a shorted capacitor of polar (Pca21) Hf0.5Zr0.5O2 (001) between Ti-ended TiN(111) electrodes, 8 cation planes thick, ordered alloy, rock-salt TiN strained to fit the film, abrupt single-domain model, polarization counted from cubic fluorite, with Pt in place of the metal of the electrode's first plane at its top interface, polarized toward the top interface / PBEsol on r2SCAN+rVV10 geometries (remark: not checked against measurements; an electrode reconstructed) / out-of-plane internal field E_int in the film (positive if parallel to the polarization) 9.0 MV/cm
TiN/Al₀.₆₇Sc₀.₃₃N/TiN stack in short circuit ((0001)-oriented wurtzite film, Ti-terminated (111) electrodes), 8 cation planes thick, ordered alloy with zigzag chains of the rarer cation, rock-salt TiN strained to fit the film, abrupt single-domain model, with Al in place of all the outermost cations at its top interface, polarized toward the top interface / LDA on r2SCAN+rVV10 geometries (remark: not checked against measurements; the electrode is strained by up to 5.6%) / out-of-plane internal field E_int in the film (positive if parallel to the polarization) 5.3 MV/cm
ferroelectric Pca2_1 Hf₀.₅Zr₀.₅O₂(001) film sandwiched between W(110) electrodes under short-circuit conditions, abrupt single-domain model, ordered alloy of 8 cation layers, bcc W coherently strained to the film, cubic fluorite as the polarization reference, full La substitution of the terminal cations and 1/2 O vacancies per terminal cation at the top interface, polarized upward / RPBE on r2SCAN+rVV10 geometries (remark: not checked against measurements) / out-of-plane internal field E_int in the film (positive if parallel to the polarization) 0.6 MV/cm